DFT results

Formula, Case, Method, Remark, Result
low-density amorphous InGaZnO4 (5.53 g/cm³), "Ga atom (bonded to 4 O at 1.81 to 1.95 Å), defect-free, quenched sample 2", r2SCAN with semicore states, such values missed their lab check; a learned potential made the glass, C_Q(⁷¹Ga) 20.0 MHz
"SiO2(101) (α-cristobalite, single SiOH: 4.9 nm⁻²)", "Si atom (in Cl4H2NSi2; bonded to N, Cl and Si, and to O of the surface) of the adsorbed product of the step O-Si(SiCl3)Cl2* + NH3 → O-Si(SiCl3)Cl(NH2)* + HCl (earlier: Si2Cl6 binds at O-H and loses Cl as HCl; SiCl3 = trichlorosilyl), coverage 0.61 per nm²", r2SCAN on r2SCAN+rVV10 geometries, the product may have lower forms, "Bader effective charge of silicon in the ground state 2.53 e; Si Bader charge (core-hole state, incl. hole charge) 1.88 e; number of electrons gained by the adsorbate on core-hole formation from Bader analysis, which overestimates the charge transfer 0.21"